{"compound": "O migration along the Σ5 (210)[001] symmetric tilt grain boundary in fcc Rh", "method": "RPBE", "remark": "the same calculation in r2SCAN missed its lab check", "energy of the substitutional O above the most stable state of O there [eV]": 0.28, "energy of the interstitial O above the most stable state of O there [eV]": 0.00}